DFT results

## ordered Ba0.5Sr0.5F2 (P4/mmm), 300 K
DFT-r2SCAN results
a-axis lattice thermal conductivity: 6.0 W m-1 K-1
κ_L along b: 6.0 W m-1 K-1
c-axis lattice thermal conductivity: 5.2 W m-1 K-1

## Cs2K2RuO4 (C2/m), 300 K
DFT-r2SCAN results
a-axis lattice thermal conductivity: 1.1 W m-1 K-1
κ_L along b: 1.5 W m-1 K-1
c-axis lattice thermal conductivity: 1.1 W m-1 K-1

## Y3O3Se (R-3), at 300 K
DFT-r2SCAN results
lattice thermal conductivity: 9.7 W m-1 K-1
isotope-pure lattice thermal conductivity (LTC): 9.8 W m-1 K-1
κ_ph with boundary scattering for 100 nm grains: 5.7 W m-1 K-1
lattice thermal diffusivity α_L: 5.0 mm²/s
heat capacity at constant volume (C_v): 1.95 MJ/(m³ K)
heat-capacity-weighted anharmonic linewidth (% of frequency): 1.2

## calcite-type indium borate, 600 K
DFT-r2SCAN results
a-axis lattice thermal conductivity: 7.8 W m-1 K-1
κ_L along b: 7.8 W m-1 K-1
c-axis lattice thermal conductivity: 7.6 W m-1 K-1

## Sr2TiIrO6 (C2/m), 600 K
DFT-r2SCAN results
remark: metallic, and in good metals electrons carry most of the heat; the lattice part leaves out scattering by electrons, so may be too high
a-axis lattice thermal conductivity: 2.3 W m-1 K-1
κ_L along b: 2.4 W m-1 K-1
c-axis lattice thermal conductivity: 2.4 W m-1 K-1

## Zn2Al3CrO8 (R-3m), 300 K
r2SCAN+U results
lattice thermal conductivity: 32 W m-1 K-1
isotope-pure lattice thermal conductivity (LTC): 33 W m-1 K-1
κ_ph with boundary scattering for 100 nm grains: 15 W m-1 K-1
lattice thermal diffusivity α_L: 11 mm²/s
heat capacity at constant volume (C_v): 2.96 MJ/(m³ K)
heat-capacity-weighted anharmonic linewidth (% of frequency): 0.75

## Ca2MnSbO6 (P-1), 600 K
r2SCAN+U results
a-axis lattice thermal conductivity: 2.9 W m-1 K-1
κ_L along b: 2.7 W m-1 K-1
c-axis lattice thermal conductivity: 3.3 W m-1 K-1

## Mg2CoF6 (R3), 600 K
r2SCAN+U results
a-axis lattice thermal conductivity: 3.1 W m-1 K-1
κ_L along b: 3.1 W m-1 K-1
c-axis lattice thermal conductivity: 3.0 W m-1 K-1

## niobium trisulfide-I (P-1), 600 K
r2SCAN+rVV10 results
a-axis lattice thermal conductivity: 6.4 W m-1 K-1
κ_L along b: 9.6 W m-1 K-1
c-axis lattice thermal conductivity: 0.91 W m-1 K-1

## high-temperature clinoenstatite (magnesium metasilicate), 300 K
DFT-r2SCAN results
lattice thermal conductivity: 8.4 W m-1 K-1
isotope-pure lattice thermal conductivity (LTC): 8.5 W m-1 K-1
κ_ph with boundary scattering for 100 nm grains: 5.7 W m-1 K-1
lattice thermal diffusivity α_L: 3.4 mm²/s
heat capacity at constant volume (C_v): 2.49 MJ/(m³ K)
heat-capacity-weighted anharmonic linewidth (% of frequency): 1.5
measured: MgSiO3 (enstatite, Pbca): thermal conductivity 4.47 W/(m K) (293 K)

## TbCuB5O10 (Ibam), at 600 K
DFT-r2SCAN results
lattice thermal conductivity: 3.2 W m-1 K-1
isotope-pure lattice thermal conductivity (LTC): 3.2 W m-1 K-1
κ_ph with boundary scattering for 100 nm grains: 3.0 W m-1 K-1
lattice thermal diffusivity α_L: 0.94 mm²/s
heat capacity at constant volume (C_v): 3.39 MJ/(m³ K)
heat-capacity-weighted anharmonic linewidth (% of frequency): 3.8

## double perovskite strontium aluminum tantalate, 300 K
DFT-r2SCAN results
lattice thermal conductivity: 9.0 W m-1 K-1
isotope-pure lattice thermal conductivity (LTC): 9.0 W m-1 K-1
κ_ph with boundary scattering for 100 nm grains: 7.5 W m-1 K-1
lattice thermal diffusivity α_L: 3.3 mm²/s
heat capacity at constant volume (C_v): 2.71 MJ/(m³ K)
heat-capacity-weighted anharmonic linewidth (% of frequency): 1.9

## ScAuGe (F-43m), 300 K
DFT-r2SCAN results
lattice thermal conductivity: 14 W m-1 K-1
isotope-pure lattice thermal conductivity (LTC): 14 W m-1 K-1
κ_ph with boundary scattering for 100 nm grains: 5.3 W m-1 K-1
lattice thermal diffusivity α_L: 7.4 mm²/s
heat capacity at constant volume (C_v): 1.94 MJ/(m³ K)
heat-capacity-weighted anharmonic linewidth (% of frequency): 0.94

## Ba4NdMn3O12 (R-3m), 300 K
r2SCAN+U results
remark: metallic, and in good metals electrons carry most of the heat; the lattice part leaves out scattering by electrons, so may be too high
a-axis lattice thermal conductivity: 1.1 W m-1 K-1
κ_L along b: 1.1 W m-1 K-1
c-axis lattice thermal conductivity: 1.4 W m-1 K-1

## AgFeF5 (C2/c), 300 K
r2SCAN+U results
lattice thermal conductivity: 2.1 W m-1 K-1
isotope-pure lattice thermal conductivity (LTC): 2.1 W m-1 K-1
κ_ph with boundary scattering for 100 nm grains: 2.0 W m-1 K-1
lattice thermal diffusivity α_L: 0.85 mm²/s
heat capacity at constant volume (C_v): 2.51 MJ/(m³ K)
heat-capacity-weighted anharmonic linewidth (% of frequency): 6.0

## Ga2SnTe (I-42d), 600 K
r2SCAN+rVV10 results
lattice thermal conductivity: 4.2 W m-1 K-1
isotope-pure lattice thermal conductivity (LTC): 4.2 W m-1 K-1
κ_ph with boundary scattering for 100 nm grains: 2.3 W m-1 K-1
lattice thermal diffusivity α_L: 3.0 mm²/s
heat capacity at constant volume (C_v): 1.39 MJ/(m³ K)
heat-capacity-weighted anharmonic linewidth (% of frequency): 3.0

## Cu2Sc2Ge4O13 (P21/m), 300 K
DFT-r2SCAN results
lattice thermal conductivity: 3.6 W m-1 K-1
isotope-pure lattice thermal conductivity (LTC): 3.6 W m-1 K-1
κ_ph with boundary scattering for 100 nm grains: 2.5 W m-1 K-1
lattice thermal diffusivity α_L: 1.5 mm²/s
heat capacity at constant volume (C_v): 2.41 MJ/(m³ K)
heat-capacity-weighted anharmonic linewidth (% of frequency): 2.3

## Cu2Al2Te3Se (C2), 300 K
r2SCAN+rVV10 results
a-axis lattice thermal conductivity: 8.7 W m-1 K-1
κ_L along b: 8.0 W m-1 K-1
c-axis lattice thermal conductivity: 8.5 W m-1 K-1

## AgZn3(CO3)4 (C2), at 600 K
DFT-r2SCAN results
a-axis lattice thermal conductivity: 1.4 W m-1 K-1
κ_L along b: 1.3 W m-1 K-1
c-axis lattice thermal conductivity: 1.6 W m-1 K-1

## CaFeP2O7 (P-1), 300 K
r2SCAN+U results
lattice thermal conductivity: 1.6 W m-1 K-1
isotope-pure lattice thermal conductivity (LTC): 1.6 W m-1 K-1
κ_ph with boundary scattering for 100 nm grains: 1.5 W m-1 K-1
lattice thermal diffusivity α_L: 0.68 mm²/s
heat capacity at constant volume (C_v): 2.38 MJ/(m³ K)
heat-capacity-weighted anharmonic linewidth (% of frequency): 4.6

## FrLiPo (P4/nmm), 300 K
r2SCAN+rVV10 results
lattice thermal conductivity: 0.83 W m-1 K-1
isotope-pure lattice thermal conductivity (LTC): 0.83 W m-1 K-1
κ_ph with boundary scattering for 100 nm grains: 0.66 W m-1 K-1
lattice thermal diffusivity α_L: 0.80 mm²/s
heat capacity at constant volume (C_v): 1.04 MJ/(m³ K)
heat-capacity-weighted anharmonic linewidth (% of frequency): 4.5

## Sr2Ca2Sb2O (I4/mmm), 300 K
r2SCAN+rVV10 results
lattice thermal conductivity: 4.5 W m-1 K-1
isotope-pure lattice thermal conductivity (LTC): 4.6 W m-1 K-1
κ_ph with boundary scattering for 100 nm grains: 3.1 W m-1 K-1
lattice thermal diffusivity α_L: 3.2 mm²/s
heat capacity at constant volume (C_v): 1.43 MJ/(m³ K)
heat-capacity-weighted anharmonic linewidth (% of frequency): 2.4

## K2SnO3 (Pnma), at 300 K
DFT-r2SCAN results
lattice thermal conductivity: 1.5 W m-1 K-1
isotope-pure lattice thermal conductivity (LTC): 1.5 W m-1 K-1
κ_ph with boundary scattering for 100 nm grains: 1.3 W m-1 K-1
lattice thermal diffusivity α_L: 0.73 mm²/s
heat capacity at constant volume (C_v): 2.00 MJ/(m³ K)
heat-capacity-weighted anharmonic linewidth (% of frequency): 5.9

## ScSbS3 (P21/m), 600 K
r2SCAN+rVV10 results
a-axis lattice thermal conductivity: 2.8 W m-1 K-1
κ_L along b: 4.3 W m-1 K-1
c-axis lattice thermal conductivity: 0.73 W m-1 K-1

## RhNbO4 (I41md), 600 K
DFT-r2SCAN results
a-axis lattice thermal conductivity: 5.7 W m-1 K-1
κ_L along b: 5.7 W m-1 K-1
c-axis lattice thermal conductivity: 4.9 W m-1 K-1

## Ca4SnS5 (I4), at 300 K
DFT-r2SCAN results
a-axis lattice thermal conductivity: 4.1 W m-1 K-1
κ_L along b: 4.1 W m-1 K-1
c-axis lattice thermal conductivity: 5.2 W m-1 K-1

## NaDySe2 (R-3m), 600 K
r2SCAN+rVV10 results
a-axis lattice thermal conductivity: 2.2 W m-1 K-1
κ_L along b: 2.2 W m-1 K-1
c-axis lattice thermal conductivity: 0.84 W m-1 K-1

## BaY2MgO5 (Immm), 300 K
DFT-r2SCAN results
a-axis lattice thermal conductivity: 4.7 W m-1 K-1
κ_L along b: 3.9 W m-1 K-1
c-axis lattice thermal conductivity: 3.1 W m-1 K-1

## Sr2CuWO6 (I4/m), at 300 K
DFT-r2SCAN results
a-axis lattice thermal conductivity: 2.7 W m-1 K-1
κ_L along b: 2.7 W m-1 K-1
c-axis lattice thermal conductivity: 2.3 W m-1 K-1

## Y2MnS4 (Fd-3m), 300 K
DFT-r2SCAN results
lattice thermal conductivity: 7.6 W m-1 K-1
isotope-pure lattice thermal conductivity (LTC): 7.6 W m-1 K-1
κ_ph with boundary scattering for 100 nm grains: 3.3 W m-1 K-1
lattice thermal diffusivity α_L: 4.8 mm²/s
heat capacity at constant volume (C_v): 1.57 MJ/(m³ K)
heat-capacity-weighted anharmonic linewidth (% of frequency): 1.5

## Bi2MgS4 (C2/m), 300 K
DFT-r2SCAN results
a-axis lattice thermal conductivity: 1.7 W m-1 K-1
κ_L along b: 3.5 W m-1 K-1
c-axis lattice thermal conductivity: 0.81 W m-1 K-1

## SrMgGe (P4/nmm), 300 K
DFT-r2SCAN results
lattice thermal conductivity: 4.6 W m-1 K-1
isotope-pure lattice thermal conductivity (LTC): 4.8 W m-1 K-1
κ_ph with boundary scattering for 100 nm grains: 3.5 W m-1 K-1
lattice thermal diffusivity α_L: 3.1 mm²/s
heat capacity at constant volume (C_v): 1.50 MJ/(m³ K)
heat-capacity-weighted anharmonic linewidth (% of frequency): 1.3